We ran r²SCAN+rVV10 on a C atom (bonded to H and 2 C, and to Ta of the surface; one of 2 alike) of intact adsorbed HfCp(NMe2)3 on bare Ta(110) slab (0.81 nm⁻² coverage) (remark: partly dissociated, with a bond stretched by over 18%) and found that its r(C-H) is 1.09 Å, its shortest C-C bond distance is 1.44 Å, its upper end of the C–C bond-length range is 1.49 Å, its adsorbate–surface C–Ta bond length is 2.28 Å and its height z (z = 0 at the top heavy atom of the adsorbate-free surface) is 2.1 Å. When NH3(ads) → NH2(ads) + H(ads) on Ru(0001) at a C2H5 precoverage of 5.9 nm⁻² (supercell area of 1.02 nm²) is calculated with harmonic transition-state theory on RPBE//rev-vdW-DF2, the log10 of the reverse rate coefficient in s⁻¹ per surface site at 300 °C, for unit coverages of the reacting species is 3.4 and the log10 of the reactive sticking probability at 300 °C, assuming no blocking by the layer is -15.1. When ZnEt2 adsorbed on GaN(0001), with H on three in four of the top Ga atoms (coverage 0.95 per nm², intact) is calculated with RPBE-D3//r²SCAN+rVV10 (remark: not checked against measurements; partly dissociated, with a bond stretched by over 18%; the slab has an unscreened polarization field; at best metastable, as a reacted form is lower in r2SCAN+rVV10; a bond of the surface opens), the binding energy to the surface (negative if bound) is -1.04 eV. We ran ωB97M-V/SMD//B3LYP-D4 on the aqueous reaction Si(OH)(CH3)(OSiH3)2 + H2O2 → Si(OH)(OCH3)(OSiH3)2 + H2O (undissociated molecules at 1 mol/L in pure water, no explicit solvent) (remark: checked against only a few measurements) and found that its free energy of reaction ΔGr (T = 25 °C) is -322.2 kJ/mol and its change in electronic energy on reaction is -342.7 kJ/mol. We ran r2SCAN on Bi on Rh's site in Rh (Fm-3m) and found that its Bi Bader charge is 0.67 e, its Bi site moment, m(Bi) is 0 Bohr magnetons, its trace of the relaxation volume tensor is 8.9 Å^3 and its nearest Bi–Rh separation is 2.76 Å. When a Co dopant on an Y site in cubic yttrium oxide (yttrium site having 6 oxygen neighbours, mean distance 2.28 Å, excess of spin-up over spin-down worth 6 μB at charge +2 and 5 μB at charge +1, charge +1 relaxed to a metastable form) is calculated with HISS (remark: the same atoms are lower as another defect; the spin is unsure; this method missed its lab check), the E(+1/+2) - E_VBM is 1.18 eV and the E_CBM - E(+1/+2) is 5.25 eV. We ran DD-r²SCAN on the complex formed by a Ta dopant on a Hf site and an O-site vacancy in ordered Hf0.5Zr0.5O2 (#7) (ordered phase of the alloy, minimum-energy defect configuration at each q) (remark: the supercell may bias an open shell's anisotropy; not checked against measurements) and found that its slope of the defect formation energy versus biaxial strain in the (001) plane (tensile positive) for charge state 0 is 44 meV/% and its formation energy change per unit tensile strain under [100] uniaxial stress, defect charge 0 is 17 meV/%. When the gas-phase ligand exchange ReCl5 + SiH2Cl2 → ReHCl4 + SiHCl3 is calculated with CCSD(T)//ωB97X-D3(BJ) (remark: not checked against measurements; strong spin-orbit coupling is left out), the ΔH_rxn at 298 K is -32.1 kJ/mol. When the gas-phase oxidative addition Ir(hfac)(CO)2 + SiH4 → IrH(SiH3)(hfac)(CO)2, hfac = 1,1,1,5,5,5-hexafluoropentane-2,4-dionate (hfac: hexafluoroacetylacetonate) is calculated with r²SCAN-D4//ωB97X-D3(BJ) (remark: the same calculation in ωB97M-V missed its lab check on transition metals' reaction enthalpies), the ΔH_rxn at 298 K is -36.9 kJ/mol. We ran r2SCAN on the V_Mo–F complex in molybdenum monocarbide (#187) (remark: not checked against measurements) and found that its log₁₀(N_vac/N_host) for a trapped F fraction of 0.5 at T = 100 °C is -54.6, its log₁₀(N_vac/N_host) for a trapped F fraction of 0.5 at T = 400 °C is -30.6 and its log₁₀(N_vac/N_host) for a trapped F fraction of 0.5 at T = 800 °C is -19.5. We ran r2SCAN on B_i diffusion in niobium (#229) (at the top of the highest barrier on the 3D diffusion pathway, 4 Nb neighboring B) and found that its B Bader charge is -1.39 e and its Bader atomic volume of boron is 11.8 Å^3. We ran PBEsol (partly with r²SCAN force constants) + T-matrix and Boltzmann transport on Si on Zn's site in ZnTe (F-43m) (neutral, Si relaxed off the site, like an interstitial beside a vacancy, 1e20 defects/cm³) (remark: the same calculation in r2SCAN missed its lab check) and found that its average phonon-defect scattering rate at 0.5 THz due to the mass difference only is 0.0085 ns⁻¹, its average phonon-defect scattering rate at 1 THz due to the mass difference only is 0.22 ns⁻¹, its average phonon-defect scattering rate at 1.5 THz due to the mass difference only is 3.2 ns⁻¹ and its average phonon-defect scattering rate at 2 THz due to the mass difference only is 8.4 ns⁻¹.